First-principles data

* Al0.125Ga0.875Sb/Al0.25Ga0.75Sb on InAs(001): HSE06+SOC electron barrier from the first layer into the second 0.110 eV, hole barrier from the first layer into the second 0.0549 eV, theoretical first layer's gap 0.733 eV, theoretical second layer's gap 0.898 eV
* rhombohedral Ga2O3 (0001) on a rhombohedral Bi2Te3 (0001) substrate: r2SCAN+rVV10 with HSE06 band edges valence offset (film less substrate) -2.07 eV, conduction offset (film less substrate) 2.30 eV
* P4/nmm LiOH(001) on Fd-3m C(110), fit 2: r2SCAN+rVV10 shortest distance across 2.27 Å
* 1L-ZrS2 contacted by 1T-TaS2: r2SCAN+rVV10 with HSE06 band edges (remark: this method failed a lab check: a barrier's change between two contacts, against spectra) electron barrier 0.316 eV, hole barrier 1.67 eV
* cubic Au (110) deposited on hexagonal LiO (10-10): r2SCAN+rVV10 (remark: this method failed a lab check: work of separation) work of separation 0.494 J/m²
* Zn3Sb on amorphous HfO2: r²SCAN (remark: a learned potential made the glass) work function of the parted electrode 4.22 eV, unrelaxed work of separation 0.835 J/m²
* P-3m1 TiTe2(0001) on I41/a NbO2(101): r2SCAN+rVV10 (remark: this method failed a lab check: work of separation) work of separation 0.644 J/m²
* cubic Co2FeAl (110) deposited on cubic Si (110): r2SCAN+rVV10 shortest distance across 2.21 Å, interface dipole -0.0336 eV
* MoN/SiGe (110) Schottky contact: r2SCAN with HSE06 band edges (remark: this method failed a lab check: a barrier's change between two nitrides or other such compounds on Si or Ge) electron barrier 0.779 eV, hole barrier 0.255 eV
* PtSi/In2AsP (001) Schottky contact: r²SCAN interface energy 0.686 J/m²
* P21/c XeF3(010) on P4mm BaTiO3(100): r2SCAN+rVV10 with HSE06 band edges valence offset (film less substrate) -1.27 eV, conduction offset (film less substrate) -0.326 eV
* tetragonal Na3PaF8 (001) deposited on monoclinic BiVO4 (010): r2SCAN+rVV10 work of separation 0.364 J/m², shortest distance across 2.39 Å, interface dipole -0.566 eV